* α-Al₂O₃(0001) (initially bare) after replacement of 2.9 O/nm² with 2 Cl per O, 1.37 nm² cell: r2SCAN+rVV10 (remark: from a provisional projection) mean ICOHP per Cl–Al bond, added Cl with 1 Al neighbours -7.64 eV, mean BO(Cl–Al) by ICOBI, added Cl bonded to 1 Al 0.91
* initially bare AlN(101̄0) surface at HCl coverage of 9.7 nm⁻², 0.93 nm² cell: r2SCAN+rVV10 (remark: a rebuilt layer, which a real surface needn't reach; from a provisional projection) mean ICOHP per Cl–Al bond, added Cl with 1 Al neighbours -6.60 eV, mean BO(Cl–Al) by ICOBI, added Cl bonded to 1 Al 0.80
* Cl-covered Al(100) at a coverage of 0.8 Cl atoms/nm², starting from the clean surface, 1.27 nm² cell: r2SCAN+rVV10 (remark: from a provisional projection) mean ICOHP per Cl–Al bond, added Cl with 2 Al neighbours -3.75 eV, mean BO(Cl–Al) by ICOBI, added Cl bonded to 2 Al 0.47